Calculated properties

PBEsol ΔSCF on r2SCAN+rVV10 geometries gives a surface Ti atom (bonded to 3 O, and to 2 O of the adsorbate; 0.9 Å above the adsorbate-free surface's top heavy atom; one of 2 alike) beside intact adsorbed RuO4 on O-terminated TiN(111) (1 ML of O on the sites of the next N layer, with H on one third of the O atoms) (coverage = 1.08/nm2) (remark: its lab check passed, but had no case like this; an idealized termination; partly dissociated, with a bond stretched by over 18%; a bond of the surface opens) a Ti 2p3/2 CLS relative to the substrate component of 0.91 eV.